Calculated properties

Calculations on CuCdAlSe3 (Cm) with DFT-LDA yield an average volume per atom of 23 Å³ per atom.
Calculations on ZrN (R3m) with GGA-PBEsol yield an out-of-plane (c-axis) ρλ product of 53.78 10⁻¹⁶ Ω m².
Calculations on CuTlI4 (I-4) with GGA-PBEsol yield a bulk elastic modulus of 9 GPa.
Calculations on ZrMo2B2 (I4/mmm) (with the lattice vectors of ZrV2B2) with r2SCAN meta-GGA yield an out-of-plane (c-axis) ρλ product of 11.44 10⁻¹⁶ Ω m².
With HSE06 hybrid DFT, we obtain for IrZn2Ge (P6_3/mmc) a bulk elastic modulus of 150 GPa.
With PBEsol+DMFT, we obtain for VTe2 (R3m) a largest paramagnetic-state d-shell local moment at long times of 0.794 Bohr magnetons, a largest instantaneous d-shell magnetic moment of 2.017 Bohr magnetons and a QP mass enhancement of 1.812.
With r2SCAN+SOC, we obtain for Zr3ScAg4 (I4mm) an average volume per atom of 20 Å³ per atom.
With optPBE-vdW, we obtain for ordered Sn0.2Ge0.4Si0.4 (Imm2) a density of states within about 0.2 eV of the Fermi energy of 0.025 states/eV per atom.
With GGA-PBEsol, we obtain for MgTi2Rh3 (P4/mmm) a density of states within about 0.2 eV of the Fermi energy of 0.696 states/eV per atom, a Voigt–Reuss–Hill shear modulus of 68.10 GPa, a VRH-averaged elastic modulus E of 179.5 GPa, a second-order elastic constant C11 of 242.3 GPa, a second-order elastic constant C12 of 153.1 GPa and a second-order elastic constant C13 of 113.4 GPa.
Calculations on Sr2CaAg (P4mm) with MS-B86bl yield a heat of formation of -0.1 eV atom⁻¹.
Calculations on Sc2HfIr2 (P-3m1) with MACE-MPA-0 (machine-learned potential) yield an average volume per atom of 20 Å³ per atom.
With r2SCAN meta-GGA, we obtain for L12 TaAl3 a density of states within about 0.2 eV of the Fermi energy of 0.500 states/eV per atom and a mean magnitude of the group velocity on the Fermi surface of 6.054 10⁵ m/s.